Calculated properties

formula, symmetry, case, functional, remark, result
wolframite-type GaTaO4, -, -, DD-RSH-CAM, -, computed smallest valence-to-conduction band gap at the same k-point 6.611 eV
Ag1 Au1 C2 Ir2 Lu4, "I4/mmm, no. 139", -, GGA-PBEsol, -, average volume per atom 18 Å³/atom
ordered In0.5Al0.5P0.5Sb0.5, "Pmm2, no. 25", constrained to the InGaPSb lattice, r²SCAN, without LO-TO splitting, highest-frequency Γ mode without LO–TO splitting 383 cm^-1
Ca2 Pd1 Sn1, "P4/mmm, no. 123", -, OFR2, -, average volume per atom 24 Å³/atom
Ca1 Se3, "Aea2, no. 41", -, LDA, -, formation energy from the elements -0.9 eV per atom
ordered In0.75Al0.25P, "P-4m2, no. 115", -, PET-OMat-S (machine-learned potential), -, formation energy from the elements -0.3 eV per atom
Cd2 Pb1 Se4 Zn1, "Pm, no. 6", "under biaxial strain of +2.4% in the (001) plane, other dimensions fixed", r²SCAN, without LO-TO splitting, highest-frequency Γ mode without LO–TO splitting 202 cm^-1
In4 Lu1 S8 Sc1, "C2/m, no. 12", -, r2SCAN+SOC, -, D(E) averaged from about 0.4 eV below to about 0.4 eV above E_F 0.380 states/eV per atom
ordered In0.6Al0.4P0.6As0.4, "Imm2, no. 44", under biaxial strain of -2% in the (001) plane, GGA-PBEsol, -, average volume per atom 24 Å³/atom
Bi1 La3 O12 Sc4, "P1, no. 1", under biaxial strain of +1% in the (001) plane, r²SCAN, -, a 5.801 Å; unit-cell edge length b 5.805 Å; cell parameter along the c axis 9.909 Å; mass density 6.078 g/cm^3; average nearest-neighbor distance ⟨d_NN⟩ 2.139 Å; min. O–1NN distance 2.028 Å
Au2 Pt3, "P-3m1, no. 164", under biaxial strain of +2% in the (11-20) plane, PET-OMAD-S (machine-learned potential), without LO-TO splitting, highest-frequency Γ mode without LO–TO splitting 149 cm^-1
VCrIr3Mn3, P-6m2, +1% uniaxial strain along [11-20], GGA-PBEsol, -, mean ε_trans -0.277 %